Computed values

Crystal & Space group & Theory & Result \\
\hline
tetragonal Sc₂AgSn₄ & I4/mmm, no. 139 & r2SCAN & electric field gradient Vzz at Sc 1.37 ×10²¹ V/m²; scandium electric field gradient (EFG) asymmetry parameter 0.34; magnitude of e²qQ/h at the Sc site 7.28 MHz; highest ν_NQR(Sc) 1.54 MHz; electric field gradient Vzz at Ag 2.09 ×10²¹ V/m²; silver electric field gradient (EFG) asymmetry parameter 0.00 \\
cubic NbCo₇ & Fm-3m, no. 225 & r2SCAN & electric field gradient Vzz at Nb 0.00 ×10²¹ V/m² \\
Sr3CrSbO7 & I4mm & r2SCAN+U & electric field gradient Vzz at Cr 5.15 ×10²¹ V/m²; chromium electric field gradient (EFG) asymmetry parameter 0.00; magnitude of e²qQ/h at the Cr site 18.7 MHz; highest ν_NQR(Cr) 9.35 MHz; electric field gradient Vzz at Sb -17.9 ×10²¹ V/m²; antimony electric field gradient (EFG) asymmetry parameter 0.00 \\
tetragonal Mo₂Mn₅SiB₂ & P4/mbm, no. 127 & r2SCAN & electric field gradient Vzz at B -0.43 ×10²¹ V/m²; boron electric field gradient (EFG) asymmetry parameter 0.32; magnitude of e²qQ/h at the B site 0.419 MHz; highest ν_NQR(B) 0.213 MHz \\
tetragonal SrAu₂ & I4₁/amd, no. 141 & r2SCAN & electric field gradient Vzz at Sr 3.09 ×10²¹ V/m²; strontium electric field gradient (EFG) asymmetry parameter 0.00; magnitude of e²qQ/h at the Sr site 22.8 MHz; highest ν_NQR(Sr) 3.80 MHz \\
zero-dimensional perovskite tetracesium lead hexabromide & - & r2SCAN+rVV10 & electric field gradient Vzz at Pb -1.08 ×10²¹ V/m²; lead electric field gradient (EFG) asymmetry parameter 0.00; electric field gradient Vzz at Br 10.4 ×10²¹ V/m²; bromine electric field gradient (EFG) asymmetry parameter 0.22; magnitude of e²qQ/h at the Br site 77.8 MHz; highest ν_NQR(Br) 39.2 MHz \\
hexagonal Sc₂FeGa₃ & P6₃/mmc, no. 194 & r2SCAN & electric field gradient Vzz at Sc 1.66 ×10²¹ V/m²; scandium electric field gradient (EFG) asymmetry parameter 0.14; magnitude of e²qQ/h at the Sc site 8.85 MHz; highest ν_NQR(Sc) 1.89 MHz; electric field gradient Vzz at Fe 1.57 ×10²¹ V/m²; iron electric field gradient (EFG) asymmetry parameter 0.70 \\
rhombohedral ordered NaIn₀.₇₅Ga₀.₂₅S₂ & R-3m, no. 166 & r2SCAN & electric field gradient Vzz at In 1.54 ×10²¹ V/m²; indium electric field gradient (EFG) asymmetry parameter 0.26; magnitude of e²qQ/h at the In site 28.8 MHz; highest ν_NQR(In) 4.77 MHz; electric field gradient Vzz at Ga 0.45 ×10²¹ V/m²; gallium electric field gradient (EFG) asymmetry parameter 0.00 \\
CaMoF6 & C2/m & r2SCAN+U & electric field gradient Vzz at Ca -1.83 ×10²¹ V/m²; calcium electric field gradient (EFG) asymmetry parameter 0.04; magnitude of e²qQ/h at the Ca site 1.81 MHz; highest ν_NQR(Ca) 0.387 MHz; electric field gradient Vzz at Mo -17.1 ×10²¹ V/m²; molybdenum electric field gradient (EFG) asymmetry parameter 0.01 \\
cubic Y₄RuAg & F-43m, no. 216 & r2SCAN & electric field gradient Vzz at Ru 5.38 ×10²¹ V/m²; ruthenium electric field gradient (EFG) asymmetry parameter 0.00; magnitude of e²qQ/h at the Ru site 59.8 MHz; highest ν_NQR(Ru) 17.9 MHz; electric field gradient Vzz at Ag -2.65 ×10²¹ V/m²; silver electric field gradient (EFG) asymmetry parameter 0.00 \\
monoclinic AgGa₂Sn & C2/c, no. 15 & r2SCAN & electric field gradient Vzz at Sn 8.48 ×10²¹ V/m²; tin electric field gradient (EFG) asymmetry parameter 0.18 \\
barentsite (Na₇Al(CO₃)₂(HCO₃)₂F₄) & - & r2SCAN & electric field gradient Vzz at Al -0.62 ×10²¹ V/m²; aluminum electric field gradient (EFG) asymmetry parameter 0.80; magnitude of e²qQ/h at the Al site 2.18 MHz; highest ν_NQR(Al) 0.597 MHz; electric field gradient Vzz at H 1.87 ×10²¹ V/m²; hydrogen electric field gradient (EFG) asymmetry parameter 0.22 \\
Ti2WO6 & C2/m & r2SCAN+U & electric field gradient Vzz at Ti 1.41 ×10²¹ V/m²; titanium electric field gradient (EFG) asymmetry parameter 0.55; magnitude of e²qQ/h at the Ti site 8.42 MHz; highest ν_NQR(Ti) 1.75 MHz; electric field gradient Vzz at W -18.3 ×10²¹ V/m²; tungsten electric field gradient (EFG) asymmetry parameter 0.69 \\
monoclinic Rb₂KUS₄ & P2/m, no. 10 & r2SCAN+rVV10 & electric field gradient Vzz at K -2.12 ×10²¹ V/m²; potassium electric field gradient (EFG) asymmetry parameter 0.83; magnitude of e²qQ/h at the K site 3.09 MHz; highest ν_NQR(K) 1.71 MHz \\
hexagonal Pu₃GeC & P6₃/mmc, no. 194 & r2SCAN & electric field gradient Vzz at Ge 4.86 ×10²¹ V/m²; germanium electric field gradient (EFG) asymmetry parameter 0.00; magnitude of e²qQ/h at the Ge site 23.0 MHz; highest ν_NQR(Ge) 3.84 MHz; electric field gradient Vzz at C 0.02 ×10²¹ V/m² \\
Ag2Cl2F & Cc & r2SCAN & electric field gradient Vzz at F 8.00 ×10²¹ V/m²; fluorine electric field gradient (EFG) asymmetry parameter 0.52 \\
triclinic CuPt₂F₁₂ & P-1, no. 2 & r2SCAN+U+rVV10 & electric field gradient Vzz at Cu 24.3 ×10²¹ V/m²; copper electric field gradient (EFG) asymmetry parameter 0.60; magnitude of e²qQ/h at the Cu site 129 MHz; highest ν_NQR(Cu) 68.3 MHz \\
orthorhombic Sc₃RuIn & Fmmm, no. 69 & r2SCAN & electric field gradient Vzz at Ru -12.9 ×10²¹ V/m²; ruthenium electric field gradient (EFG) asymmetry parameter 0.35; magnitude of e²qQ/h at the Ru site 143 MHz; highest ν_NQR(Ru) 42.1 MHz; electric field gradient Vzz at In 2.05 ×10²¹ V/m²; indium electric field gradient (EFG) asymmetry parameter 0.75 \\
orthorhombic IrZnGa₂ & Cmcm, no. 63 & r2SCAN & electric field gradient Vzz at Zn -9.29 ×10²¹ V/m²; zinc electric field gradient (EFG) asymmetry parameter 0.45; magnitude of e²qQ/h at the Zn site 27.4 MHz; highest ν_NQR(Zn) 7.92 MHz; electric field gradient Vzz at Ga -6.96 ×10²¹ V/m²; gallium electric field gradient (EFG) asymmetry parameter 0.29 \\
MnTa2S6 & C2/m & r2SCAN+rVV10 & electric field gradient Vzz at Mn 3.90 ×10²¹ V/m²; manganese electric field gradient (EFG) asymmetry parameter 0.80; magnitude of e²qQ/h at the Mn site 31.1 MHz; highest ν_NQR(Mn) 8.52 MHz; electric field gradient Vzz at Ta -9.50 ×10²¹ V/m²; tantalum electric field gradient (EFG) asymmetry parameter 0.67 \\
cubic Nb₆PtAu & Pm-3, no. 200 & r2SCAN & electric field gradient Vzz at Nb 7.50 ×10²¹ V/m²; niobium electric field gradient (EFG) asymmetry parameter 0.41; magnitude of e²qQ/h at the Nb site 58.1 MHz; highest ν_NQR(Nb) 9.54 MHz; electric field gradient Vzz at Pt 0.00 ×10²¹ V/m²; electric field gradient Vzz at Au 0.00 ×10²¹ V/m² \\
TmIn3 & Pm-3m & r2SCAN & electric field gradient Vzz at Tm 0.00 ×10²¹ V/m²; electric field gradient Vzz at In 11.8 ×10²¹ V/m²; indium electric field gradient (EFG) asymmetry parameter 0.00; magnitude of e²qQ/h at the In site 221 MHz; highest ν_NQR(In) 36.9 MHz \\
tetragonal Hf₄AgIn₅ & P4/mmm, no. 123 & r2SCAN & electric field gradient Vzz at Ag 0.86 ×10²¹ V/m²; silver electric field gradient (EFG) asymmetry parameter 0.00 \\
hexagonal MgRh₃Ga₂ & P6/mmm, no. 191 & r2SCAN & electric field gradient Vzz at Mg 0.19 ×10²¹ V/m²; magnesium electric field gradient (EFG) asymmetry parameter 0.00; magnitude of e²qQ/h at the Mg site 0.935 MHz; highest ν_NQR(Mg) 0.281 MHz; electric field gradient Vzz at Rh -7.55 ×10²¹ V/m²; rhodium electric field gradient (EFG) asymmetry parameter 0.74 \\
orthorhombic Ti₂NiPd₆ & Fmmm, no. 69 & r2SCAN & electric field gradient Vzz at Ti 0.55 ×10²¹ V/m²; titanium electric field gradient (EFG) asymmetry parameter 0.00; magnitude of e²qQ/h at the Ti site 3.28 MHz; highest ν_NQR(Ti) 0.702 MHz; electric field gradient Vzz at Ni -4.76 ×10²¹ V/m²; nickel electric field gradient (EFG) asymmetry parameter 0.20 \\
monoclinic AgInAl₄Te₈ & C2, no. 5 & r2SCAN+rVV10 & electric field gradient Vzz at Ag -0.90 ×10²¹ V/m²; silver electric field gradient (EFG) asymmetry parameter 0.38; electric field gradient Vzz at In 1.79 ×10²¹ V/m²; indium electric field gradient (EFG) asymmetry parameter 0.69; magnitude of e²qQ/h at the In site 33.5 MHz; highest ν_NQR(In) 5.36 MHz \\
K3Ba2NpSe6 & C2/m & r2SCAN+rVV10 & electric field gradient Vzz at Ba 5.44 ×10²¹ V/m²; barium electric field gradient (EFG) asymmetry parameter 0.04; magnitude of e²qQ/h at the Ba site 31.1 MHz; highest ν_NQR(Ba) 15.5 MHz \\
monoclinic Ra₂SrNpO₆ & P2₁/c, no. 14 & r2SCAN+U & electric field gradient Vzz at Ra -13.8 ×10²¹ V/m²; radium electric field gradient (EFG) asymmetry parameter 0.21; electric field gradient Vzz at Sr -1.50 ×10²¹ V/m²; strontium electric field gradient (EFG) asymmetry parameter 0.75; magnitude of e²qQ/h at the Sr site 11.0 MHz; highest ν_NQR(Sr) 1.75 MHz \\
tetragonal Ce₂PdIn₈ & P4/mmm, no. 123 & r2SCAN & electric field gradient Vzz at Pd -1.91 ×10²¹ V/m²; palladium electric field gradient (EFG) asymmetry parameter 0.00; magnitude of e²qQ/h at the Pd site 30.6 MHz; highest ν_NQR(Pd) 9.17 MHz \\
Ca3SnTe4 & Cmmm & r2SCAN+rVV10 & electric field gradient Vzz at Sn -0.85 ×10²¹ V/m²; tin electric field gradient (EFG) asymmetry parameter 0.41 \\
Nb4NiGe & P4/mcc & r2SCAN & electric field gradient Vzz at Nb 3.61 ×10²¹ V/m²; niobium electric field gradient (EFG) asymmetry parameter 0.06; magnitude of e²qQ/h at the Nb site 27.9 MHz; highest ν_NQR(Nb) 4.65 MHz; electric field gradient Vzz at Ni 5.43 ×10²¹ V/m²; nickel electric field gradient (EFG) asymmetry parameter 0.00 \\
rhombohedral FrTaF₆ & R-3, no. 148 & r2SCAN & electric field gradient Vzz at Fr 12.1 ×10²¹ V/m²; francium electric field gradient (EFG) asymmetry parameter 0.00; electric field gradient Vzz at Ta -3.90 ×10²¹ V/m²; tantalum electric field gradient (EFG) asymmetry parameter 0.00; magnitude of e²qQ/h at the Ta site 299 MHz; highest ν_NQR(Ta) 64.1 MHz \\